{"formula": "Sc2Ni2Rh4B", "sg": "I4/mmm", "xc": "r2SCAN", "scandium 3d occupation number per atom": 1.8, "occupied Sc 3d band center relative to the Fermi level [eV]": -2.41, "nickel 3d occupation number per atom": 8.8, "occupied Ni 3d band center relative to the Fermi level [eV]": -1.89, "rhodium 4d occupation number per atom": 8.3, "occupied Rh 4d band center relative to the Fermi level [eV]": -2.65}
{"formula": "Y2RhCu", "sg": "Fm-3m", "xc": "r2SCAN", "yttrium 4d occupation number per atom": 2.1, "occupied Y 4d band center relative to the Fermi level [eV]": -2.25, "rhodium 4d occupation number per atom": 8.4, "occupied Rh 4d band center relative to the Fermi level [eV]": -2.41, "copper 3d occupation number per atom": 9.7, "occupied Cu 3d band center relative to the Fermi level [eV]": -3.22}